We ran DFT (r2SCAN) on the point defect Ar<sub>i</sub> in macedonite (lead(II) titanate) (remark: the guest may have taken a host atom's site) and found that its Bader charge of the Ar atom (defect charge +4) is -0.02 e, its Bader charge of the Ar atom (defect charge +2) is -0.04 e and its Bader charge of the Ar atom (defect charge 0) is -0.04 e.